First-principles data

| Formula | Space group | Case | Functional | Result |
|---|---|---|---|---|
| V3AsN | Cmcm | (130) surface | r2SCAN meta-GGA | surface formation energy 1.08 J m⁻² |
| orthorhombic Dy3NSe3 | #62 | - | r²SCAN+rVV10 | formation enthalpy -2.17 eV atom⁻¹ |